DFT results

crystal, symmetry, case, measured, functional, remark, result
Sr2Sc2CAs2, P-6m2, -, -, DFT-PBEsol, -, lattice parameter a 4.011 angstrom; c-axis length 12.47 angstrom
MgFe2O4, Imma, "zinc-on-magnesium substitution (ZnMg), 1/4 substitution", -, DFT-PBEsol, -, ΔE_sub 2.4 eV
PdTaNbSe6, Cm, "2D form, 2-layer", -, PBE+D3(BJ), -, density of states within about 0.2 eV of the Fermi energy 0.187 states/eV per atom
V2MoO8, Cm, "2D form, 2-layer", -, rVV10, -, mean nearest-neighbour (NN) spacing 1.733 angstrom; thickness excluding van der Waals radii 8.643 angstrom; average interlayer spacing 4.394 angstrom
wurtzite InSb, -, "(10-10) surface plane, 8.0-Å-thick slab", InSb (F-43m): ionisation energy 4.8 eV (photoemission threshold), DFT-r2SCAN, -, VBM depth below vacuum 4.8 eV
half-Heusler MnPtSb, -, "lead-on-antimony substitution (PbSb), 1/8 substitution", -, DFT-PBEsol, doubtful: it includes the strain energy of another functional's geometry, ΔE_sub 0.8 eV
HfTi3, -, "film with its surfaces parallel to the (0001) planes, thickness ~9 Å, Al replacing the outermost Hf atoms", -, DFT-r2SCAN, -, net spin moment 0.5 μB per atom
H2Cd2O2BrCl, P3m1, "(11-20) surface plane, 7.4-Å-thick slab", -, DFT-PBEsol, -, surface formation energy 0.3 J m⁻²
Sr2AgAuBi2, P-6m2, "(11-20) surface, 7.4 Å film", -, HSE06+D3(BJ), "doubtful: the step to a band edge, which was taken from another method's bands, may not hold here", work function φ 4.0 eV
GeBiTe2, R-3m, "(11-20) surface plane, 4.1-Å-thick slab", -, DFT-PBEsol, -, work function φ 4.2 eV
InGaAlAs3, P3m1, -, -, r2SCANh, -, calculated largest energy gap near the Fermi level 1.127 eV; calculated energy gap between occupied and unoccupied states 1.127 eV
Sn3Ge3N8, R3, "oxygen-on-nitrogen substitution (ON) (next to 3 Sn), 1/16 substitution", -, vdW-DF-cx, -, calculated largest energy gap near the Fermi level 0.458 eV; calculated energy gap between occupied and unoccupied states 0.000 eV